DFT results

Within PW91, the (101) surface plane of L10 AuAg (space group P4/mmm) (film thickness 14.4 Å) is found to have an average DOS within approximately ±0.2 eV of the Fermi level of 0.299 states/eV per atom.
Within DFT (r2SCAN), neutral V_O in a sheet of anhydrous lithium hydroxide (periodic cell with 24 atoms) is found to have a separation of the outermost nuclei along the surface normal of 3.594 Å, a mean radial displacement of the defect's first coordination shell (positive outward) of -1.023 Å and a largest displacement of a host atom of 1.023 Å.
Al_Sn in hexagonal Mn3Sn (space group P63/mmc) (1 in every 6 substituted) was studied in DFT (r2SCAN), where its average DOS within approximately ±0.4 eV of the Fermi level equals 0.737 states/eV per atom, its DOS spin polarization near E_F equals -48.32 %, its total magnetic moment per cell equals 66.99 Bohr magnetons and its maximum atom-resolved spin moment equals 3.745 Bohr magnetons.
Within DFT (PBE), the (100) surface plane of HfNiGe2 (space group Pmn21) (film thickness 7.8 Å) is found to have a vacuum work function of 4.16 eV.
Within DFT (PBEsol), S_N in Ti2CN (space group R-3m) (1 in every 7 substituted) is found to have an average DOS within approximately ±0.4 eV of the Fermi level of 0.332 states/eV per atom.
The (010) surface plane of Al6As3SbP2 (space group Cm) (film thickness 18.1 Å) was studied in DFT (PBEsol), where its conduction band minimum below the vacuum level equals 4.52 eV.
Within DFT (r2SCAN), ZrGeSi (space group F222) is found to have an average DOS within approximately ±0.4 eV of the Fermi level of 0.303 states/eV per atom.
Within DFT (PBE), the (110) surface plane of sphalerite-type cadmium(II) telluride (film thickness 7.0 Å) is found to have an average nearest-neighbor distance of 2.808 Å, a slab thickness d between the centres of the outermost atoms of 5.027 Å and a closest atom–atom distance of 2.794 Å.
Within r2SCAN+rVV10, a sheet of MoO3 is found to have a conduction band minimum below the vacuum level of 6.90 eV.
Te_Se (site 3 of 3) in a sheet of Hf2SnS3Se3 (1 in every 9 substituted) was studied in HSE06@PBE, where its conduction band minimum below the vacuum level equals 5.20 eV.
antiperovskite Ca3NSb was studied in DFT (PBE), where its maximum zone-centre phonon frequency ω_max of the modelled cell equals 410.0 cm-1.
Within HSE06@PBE, GeHfO4 (space group Cmmm) is found to have a theoretical energy gap of 3.26 eV.
Neutral V_Sn in gray tin (elemental tin) (32-atom cell, μ_i = μ_i(pure element)) was studied in DFT (PBE), where its energy of formation equals 1.94 eV. In the lab, Sn (I41/amd) shows a vacancy formation energy of 0.51 eV (single-vacancy assignment uncertain).
Within DFT-LDA, PbSiGe2 (space group R3m) is found to have an average DOS within approximately ±0.4 eV of the Fermi level of 0.113 states/eV per atom.
Within optB88-vdW, HfZrS4 (space group P2/m) is found to have an average volume per atom of 22.5 Å^3/atom.
Within DFT (PBEsol), the (110) surface plane of TiMoN (space group Imma) (film thickness 7.4 Å) is found to have an average nearest-neighbor distance of 1.979 Å, a slab thickness d between the centres of the outermost atoms of 5.990 Å and a closest atom–atom distance of 1.851 Å.
Within DFT (r2SCAN), SnC3Si12 (space group I-4m2) is found to have an average volume per atom of 16.8 Å^3/atom.
Within DFT (PBEsol), Hf_In (site 1 of 2) in InGaP2 (space group Cm) (with 16.7% hafnium) is found to have a unit-cell parameter a of 6.923 Å, a lattice constant b of 12.04 Å, a c of 6.887 Å, a mean dopant-site bond length (CN = 4) of 2.487 Å and a relative change in volume per atom of 0.198 %.
Within DFT (PBEsol), the (001) surface of Pd3B (space group Pnma) (12.1 Å film) is found to have an average DOS within approximately ±0.2 eV of the Fermi level of 0.397 states/eV per atom.
Neutral V_Be in BeZn3O4 (space group I-42m) (periodic cell with 32 atoms) was studied in DFT (PBE), where its theoretical largest energy gap near the Fermi level equals 1.553 eV and its theoretical gap between the highest occupied and lowest unoccupied levels equals 0.000 eV.
Within DFT (PBEsol), Mg_Al (site 3 of 5) in GaAl5N6 (space group P3m1) (1 in every 20 substituted) is found to have a ΔE_sub of 3.37 eV.
MgCdAl3GaO8 (space group R3m) was studied in MACE-MPA-0+D3(BJ) (machine-learned potential), where its polycrystalline shear modulus in the Voigt-Reuss-Hill approximation equals 71.68 GPa, its isotropic Young's modulus in the Voigt–Reuss–Hill (VRH) scheme equals 189.6 GPa, its maximum zone-centre phonon frequency ω_max of the modelled cell equals 785.5 cm-1 and its energy relative to the composition-weighted average of MgCdGa4O8 and MgCdAl4O8 in their F-43m forms equals 3.608 meV/atom.
The (10-10) surface plane of Ti2HfCN2 (space group P-3m1) (film thickness 5.4 Å) was studied in DFT (PBEsol), where its γ_surf equals 3.30 J/m^2.
Within PET-MAD-S 1.6 (machine-learned potential), the (11-20) surface plane of TiSiC2 (space group R3m) (film thickness 9.6 Å) is found to have a γ_surf of 2.05 J/m^2.